DFT results

At the harmonic transition-state theory on r²SCAN+rVV10//rev-vdW-DF2 level, the reaction Ru(chd)(CO)3* → Ru(cyclo[CH2CHCHCHCHCH])(CO)3* + H* on Ru(10-15) precovered with 11.8 H per nm² (1.69 nm² cell, chd: 1,3-cyclohexadiene) (remark: the same calculation in rev-vdW-DF2 missed its lab check on clean surfaces' barriers; may be too fast, as any rise to the separated fragments isn't counted) shows a log10 of the reaction probability per collision from the gas (300 °C, if the layer doesn't block it) of 0.0.